Computed values

compound & symmetry & system & method & remark & result & lab value \\
\hline
InGaNAs & P3m1 & -0.5% biaxial strain in the (11-20) plane & DFT-PBEsol & - & near-Fermi-level density of states (DOS, window half-width ≈ 0.2 eV) 0.106 states/eV per atom; energy difference ΔE with respect to the unstrained lattice 0.621 meV per atom; average in-plane stress (σxx + σyy)/2 (tensile > 0) -0.826 GPa & - \\
FeCoPtRh & Pmmm & on the lattice of FeCoPtNi & DFT (LDA) & - & near-Fermi-level density of states (DOS, window half-width ≈ 0.2 eV) 1.151 states/eV per atom; average vF 3.107 10⁵ m/s; spin polarisation near the Fermi level 20.59 %; highest spin moment of any atom 2.534 Bohr magnetons & - \\
PdIr3GeSi3 & Pm, monoclinic & - & DFT-PBE & - & near-Fermi-level density of states (DOS, window half-width ≈ 0.2 eV) 0.234 states/eV per atom & - \\
NiSbTe4 & P2/m & -0.8% biaxial strain in the (010) plane & PBE+D3(BJ) & - & near-Fermi-level density of states (DOS, window half-width ≈ 0.2 eV) 0.596 states/eV per atom; energy difference ΔE with respect to the unstrained lattice 1.174 meV per atom; average in-plane stress (σxx + σyy)/2 (tensile > 0) -0.897 GPa & - \\
EuIrGe3 & I4mm, tetragonal & - & DFT-PBEsol & - & near-Fermi-level density of states (DOS, window half-width ≈ 0.2 eV) 1.090 states/eV per atom; spin polarisation near the Fermi level 71.95 %; highest spin moment of any atom 6.469 Bohr magnetons & - \\
FePtPdNi & Pmmm, orthorhombic & ε_biax = +1.2% in the (010) plane & DFT-PBE & - & near-Fermi-level density of states (DOS, window half-width ≈ 0.2 eV) 0.878 states/eV per atom; spin polarisation near the Fermi level -55.84 %; highest spin moment of any atom 3.194 Bohr magnetons; energy difference ΔE with respect to the unstrained lattice 2.747 meV per atom; average in-plane stress (σxx + σyy)/2 (tensile > 0) 2.703 GPa & - \\
AuAl2Bi2 & C2/c, monoclinic & [001] axis strained by +1%, remaining dimensions unchanged & DFT-PBEsol & - & near-Fermi-level density of states (DOS, window half-width ≈ 0.2 eV) 0.367 states/eV per atom; energy difference ΔE with respect to the unstrained lattice 0.944 meV per atom; σ_uniaxial (tensile > 0) 1.068 GPa & - \\
Cs2InCoF6 & Fm-3m, cubic & - & DFT-PBE & - & near-Fermi-level density of states (DOS, window half-width ≈ 0.2 eV) 0.869 states/eV per atom; spin polarisation near the Fermi level -92.25 %; highest spin moment of any atom 2.417 Bohr magnetons & - \\
In2NP & P4/mmm, tetragonal & - & DFT-PBEsol & - & near-Fermi-level density of states (DOS, window half-width ≈ 0.2 eV) 0.400 states/eV per atom; average vF 5.119 10⁵ m/s & - \\
L12 Pd3Fe & - & - & DFT-r2SCAN & - & near-Fermi-level density of states (DOS, window half-width ≈ 0.2 eV) 0.608 states/eV per atom; average vF 3.939 10⁵ m/s; spin polarisation near the Fermi level -48.35 %; highest spin moment of any atom 3.480 Bohr magnetons & ordered moment = 2.7 μB (Cu3Au type, for Fe) \\
Ru2PtNi & P2/m, monoclinic & at 12 gigapascals & rev-vdW-DF2 & - & near-Fermi-level density of states (DOS, window half-width ≈ 0.2 eV) 1.452 states/eV per atom; average vF 3.182 10⁵ m/s & - \\
Al4PN2Sb & P3m1 & - & DFT-PBE & - & near-Fermi-level density of states (DOS, window half-width ≈ 0.2 eV) 0.207 states/eV per atom & - \\
Ni2In3 & P-3m1 & - & DFT-PBEsol & - & near-Fermi-level density of states (DOS, window half-width ≈ 0.2 eV) 0.370 states/eV per atom & - \\
Ti6BSi2 & P-62m, hexagonal & ε_biax = -0.8% in the (0001) plane & DFT-PBEsol & - & near-Fermi-level density of states (DOS, window half-width ≈ 0.2 eV) 0.665 states/eV per atom; energy difference ΔE with respect to the unstrained lattice 1.808 meV per atom; average in-plane stress (σxx + σyy)/2 (tensile > 0) -2.583 GPa & - \\
Sc3V3Bi2 & Amm2, orthorhombic & - & LAK & doubtful & near-Fermi-level density of states (DOS, window half-width ≈ 0.2 eV) 1.033 states/eV per atom & - \\
Pd2RuPtGe4 & Pm, monoclinic & - & DFT-PBEsol & - & near-Fermi-level density of states (DOS, window half-width ≈ 0.2 eV) 0.363 states/eV per atom & - \\
Ni4AgCuSn2 & R-3m, rhombohedral & ε_biax = -1.5% in the (10-10) plane & DFT-PBE & - & near-Fermi-level density of states (DOS, window half-width ≈ 0.2 eV) 0.579 states/eV per atom; energy difference ΔE with respect to the unstrained lattice 2.607 meV per atom; average in-plane stress (σxx + σyy)/2 (tensile > 0) -1.879 GPa & - \\
NbPI & P-6m2, hexagonal & - & DFT-r2SCAN & - & near-Fermi-level density of states (DOS, window half-width ≈ 0.2 eV) 0.839 states/eV per atom & - \\
ordered ZrGe0.75Sn0.25 & P3m1, trigonal & biaxially strained by +2.4% in the (0001) plane, cell otherwise fixed & DFT-PBEsol & - & near-Fermi-level density of states (DOS, window half-width ≈ 0.2 eV) 0.679 states/eV per atom; energy difference ΔE with respect to the unstrained lattice 13.79 meV per atom; average in-plane stress (σxx + σyy)/2 (tensile > 0) 4.271 GPa & - \\
AuInS2 & C2/m, monoclinic & - & DFT-PBEsol & - & near-Fermi-level density of states (DOS, window half-width ≈ 0.2 eV) 0.298 states/eV per atom; average vF 5.295 10⁵ m/s & - \\
SnGePb3 & Cm, monoclinic & - & vdW-DF-cx & - & near-Fermi-level density of states (DOS, window half-width ≈ 0.2 eV) 0.209 states/eV per atom & - \\
ordered NiGe0.5Si0.5 & Pmc21, orthorhombic & - & DFT-r2SCAN & - & near-Fermi-level density of states (DOS, window half-width ≈ 0.2 eV) 0.279 states/eV per atom & - \\
Mn3Co3Pt2 & P4mm, tetragonal & +1.2% uniaxial strain parallel to [110] & DFT-r2SCAN & not the ground state & near-Fermi-level density of states (DOS, window half-width ≈ 0.2 eV) 0.548 states/eV per atom; spin polarisation near the Fermi level -40.20 %; highest spin moment of any atom 3.852 Bohr magnetons & - \\
RbLaSi4 & Pmmm, orthorhombic & - & DFT (LDA) & - & near-Fermi-level density of states (DOS, window half-width ≈ 0.2 eV) 0.326 states/eV per atom & - \\